compound & space group & system & method & remark & surface energy γ [J/m²] \\
\hline
Ra3SnO & P63/mmc, No. 194 & (10-11) surface plane & r²SCAN & may be polar & 0.4 \\
lutetium oxide & R-3c, No. 167 & (10-14) surface plane & r²SCAN & - & 1.6 \\
Sr4MnTi3O12 & Im-3m, No. 229 & (110) surface plane & r2SCAN+U & - & 1.4 \\
lanthanum disilicate & P21/m, No. 11 & (001) surface plane & r²SCAN & - & 0.8 \\
InAl4N5 & P21, No. 4 & (100) surface plane & r²SCAN & - & 2.1 \\
Cs3W2Si2N8 & P-4m2, No. 115 & (201) surface plane & r²SCAN & - & 1.0 \\
RbK2Pt8 & P63/mmc, No. 194 & (10-11) surface plane & r²SCAN & - & 1.1 \\
hexagonal CoNiP & - & (30-32) surface plane, non-spin-polarized & r²SCAN & - & 2.1 \\